Computed values

We ran RPBE on an ordered alloy with palladium at a site fraction x = 1/16 on the copper sublattice of copper (Cu) [Fm-3m, no. 225] (Cu15Pd (neutral, Im-3m), loaded in tension along [110] with the transverse and shear stresses relaxed) (remark: not checked against measurements; earlier instabilities weren't tested; too small to tell from the k-mesh's error) and found that its Δσ_ideal/σ_ideal(pure host) is -1.2 %.